DFT results

| crystal | space group | theory | theoretical band-gap energy [eV] |
|---|---|---|---|
| monoclinic Cr₂ZrS₄ | C2/m | HSE06 | 0.00 |
| Na2NpHfN4 | P2/m | HSE06 | 2.01 |